Computed values

Task: estimate the r²SCAN result for an In atom (bonded to 6 O; 2.67 Å from the defect) at interstitial H (charge +1; as a hydroxyl; nearest metals In at 2.6 Å, In at 2.7 Å, In at 2.8 Å, In at 2.9 Å and In at 3.1 Å) in amorphous In-Zn oxide (In:Zn = 5:1) (remark: such values missed their lab check, which had only other elements; a learned potential made the glass).
Answer: quadrupole coupling C_Q of ¹¹⁵In -83 MHz and field-gradient asymmetry η 0.53

Task: estimate the HSE06 on r2SCAN geometries result for an In atom (bonded to 5 O; to 6 O without the defect; 2.63 Å from the defect) at an O vacancy (charge 0; the missing O was bonded to 2 In and 2 Zn; nearest metals Zn at 1.4 Å, Zn at 1.5 Å, In at 2.4 Å, In at 2.6 Å and Zn at 3.6 Å) in amorphous indium gallium zinc oxide with an atomic ratio of In:Ga:Zn = 3:1:1 (remark: such values missed their lab check, which had only other elements; a learned potential made the glass).
Answer: quadrupole coupling C_Q of ¹¹⁵In 180 MHz

Task: estimate the HSE06 on r2SCAN geometries result for an In atom (bonded to 4 O; to 5 O without the defect; 2.16 Å from the defect) at an O vacancy (charge 0; the missing O was bonded to 2 In and 1 Zn; nearest metals In at 1.7 Å, In at 2.2 Å, Zn at 2.4 Å, In at 3.0 Å and In at 3.1 Å) in amorphous indium gallium zinc oxide with an atomic ratio of In:Ga:Zn = 2:1:3 (remark: such values missed their lab check, which had only other elements; a learned potential made the glass).
Answer: quadrupole coupling C_Q of ¹¹⁵In -265 MHz

Q: What does r2SCAN with semicore states give for an In atom (bonded to 6 O at 2.12 to 2.40 Å) in amorphous In-Ga oxide (In:Ga = 2:1) (defect-free, quenched sample 8) (remark: such values missed their lab check, which had only other elements; a learned potential made the glass)?
A: The quadrupole coupling C_Q of ¹¹⁵In is 164 MHz.

Task: estimate the r²SCAN result for an In atom (bonded to 6 O; 3.29 Å from the defect) at interstitial H (charge -1; as H on metal; nearest metals In at 1.9 Å, In at 2.1 Å, In at 2.9 Å, In at 3.3 Å and In at 3.4 Å) in amorphous In₂O₃ (a-In₂O₃) (remark: such values missed their lab check, which had only other elements; a learned potential made the glass; usually not the lowest form at this charge).
Answer: quadrupole coupling C_Q of ¹¹⁵In -175 MHz and field-gradient asymmetry η 0.69

Task: estimate the r2SCAN with semicore states result for an In atom (bonded to 5 O at 2.12 to 2.22 Å) (the lower in coupling of 2 such) in a-In-Ga-O (cation ratio In:Ga = 3:1) (defect-free, quenched sample 8) (remark: such values missed their lab check, which had only other elements; a learned potential made the glass).
Answer: quadrupole coupling C_Q of ¹¹⁵In -149 MHz

Task: estimate the LAK on r2SCAN geometries result for an In atom (bonded to 5 O at 2.05 to 2.22 Å) in amorphous In-Ga oxide (In:Ga = 1:2) (defect-free, quenched sample 4) (remark: such values missed their lab check, which had only other elements; a learned potential made the glass).
Answer: quadrupole coupling C_Q of ¹¹⁵In -194 MHz

Q: What does LAK on r2SCAN geometries give for an In atom (bonded to 5 O at 2.04 to 2.24 Å) in a-In-Zn-O (cation ratio In:Zn = 2:1) (defect-free, quenched sample 4) (remark: such values missed their lab check, which had only other elements; a learned potential made the glass; the sign means little, as η is near 1)?
A: The quadrupole coupling C_Q of ¹¹⁵In is -232 MHz.

Q: What does LAK on r2SCAN geometries give for an In atom (bonded to 6 O; 4.00 Å from the defect) at an O vacancy holding one H (charge +1; as H on metal; the missing O was bonded to 3 In and 1 Zn; nearest metals In at 1.8 Å, Zn at 2.0 Å, In at 2.2 Å, Ga at 3.5 Å and Zn at 3.7 Å) in amorphous In-Ga-Zn oxide (In:Ga:Zn = 2:1:2) (remark: such values missed their lab check, which had only other elements; a learned potential made the glass; includes a lasting rearrangement of the glass)?
A: The quadrupole coupling C_Q of ¹¹⁵In is -217 MHz.

Q: What does LAK on r2SCAN geometries give for an In atom (bonded to 5 O and 1 H; to 6 O without the defect; 2.08 Å from the defect) at an O vacancy with one H 3.4 Å away (charge -1; as H on metal; the missing O was bonded to 2 In, 1 Ga and 1 Zn; the metals nearest to the vacant site are In at 1.5 Å, In at 1.8 Å, In at 2.6 Å, In at 2.8 Å and Ga at 3.4 Å) in amorphous indium gallium zinc oxide with an atomic ratio of In:Ga:Zn = 2:3:1 (remark: such values missed their lab check, which had only other elements; a learned potential made the glass; metals trap two of the electrons, and in HSE06 such forms are almost never as stable as charge +1)?
A: The quadrupole coupling C_Q of ¹¹⁵In is 210 MHz.

Q: What does LAK on r2SCAN geometries give for an In atom (bonded to 5 O at 2.06 to 2.52 Å) in amorphous indium gallium zinc oxide with an atomic ratio of In:Ga:Zn = 4:1:1 (defect-free, quenched sample 6) (remark: such values missed their lab check, which had only other elements; a learned potential made the glass)?
A: The quadrupole coupling C_Q of ¹¹⁵In is -202 MHz.

Task: estimate the r2SCAN with semicore states result for an In atom (bonded to 5 O at 2.06 to 2.24 Å) in amorphous In-Ga oxide (In:Ga = 1:1) (defect-free, quenched sample 5) (remark: such values missed their lab check, which had only other elements; a learned potential made the glass).
Answer: quadrupole coupling C_Q of ¹¹⁵In 261 MHz

Q: What does LAK on r2SCAN geometries give for an In atom (with a share of the trapped electrons; neighbours O at 2.10, 2.13 and 2.24 Å; nearest metal In at 3.11 Å; 2.22 Å from the defect) at interstitial H (charge -1; as a hydroxyl; nearest metals In at 2.2 Å, Zn at 2.3 Å, Zn at 2.3 Å, Zn at 2.5 Å and Zn at 2.8 Å) in a-In-Zn-O (cation ratio In:Zn = 1:1) (remark: such values missed their lab check, which had only other elements; a learned potential made the glass; it may ionize in a larger cell; metals trap two of the electrons, and in HSE06 such forms are almost never as stable as charge +1)?
A: The quadrupole coupling C_Q of ¹¹⁵In is -276 MHz and the field-gradient asymmetry η is 0.75.

Task: estimate the r2SCAN with semicore states result for an In atom (bonded to 6 O at 2.11 to 2.25 Å) in amorphous indium gallium zinc oxide with an atomic ratio of In:Ga:Zn = 3:2:1 (defect-free, quenched sample 3) (remark: such values missed their lab check, which had only other elements; a learned potential made the glass).
Answer: quadrupole coupling C_Q of ¹¹⁵In 224 MHz